First-principles data

Within r2SCAN, intermetallic MgAu$_{2}$In (Fm$\bar{3}$m) is found to have an electrons per atom (filled shells, Au 5d) of 9.7, a band centre from the Fermi level (filled shells, Au 5d) of -5.15 eV, an electrons per atom (filled shells, In 5s) of 1.4, a band centre from the Fermi level (filled shells, In 5s) of -6.29 eV, an electrons per atom (filled shells, In 5p) of 2.9 and a band centre from the Fermi level (filled shells, In 5p) of -3.87 eV.

Within r2SCAN+rVV10, K$_{2}$LiP (potassium lithium phosphide) (Cmcm) is found to have an electrons per atom (filled shells, K 3p) of 6.0, a band centre from the valence band top (filled shells, K 3p) of -14.41 eV, an electrons per atom (filled shells, P 3p) of 4.8 and a band centre from the valence band top (filled shells, P 3p) of -0.46 eV.

BaRhAs2 (Fmm2) was studied in r2SCAN, where its electrons per atom (filled shells, Ba 5p) equals 6.0, its band centre from the Fermi level (filled shells, Ba 5p) equals -13.83 eV, its electrons per atom (filled shells, Rh 4d) equals 8.3, its band centre from the Fermi level (filled shells, Rh 4d) equals -3.36 eV, its electrons per atom (filled shells, As 4s) equals 1.7 and its band centre from the Fermi level (filled shells, As 4s) equals -11.19 eV.

Within r2SCAN, Rb$_{2}$Cu$_{2}$PuS$_{4}$ (rubidium copper plutonium sulfide) (C2/m) is found to have an electrons per atom (filled shells, Rb 4p) of 6.0, a band centre from the valence band top (filled shells, Rb 4p) of -11.46 eV, an electrons per atom (filled shells, Cu 3d) of 9.7, a band centre from the valence band top (filled shells, Cu 3d) of -1.97 eV, an electrons per atom (filled shells, Pu 6d) of 2.4 and an electrons per atom (filled shells, Pu 5f) of 5.1.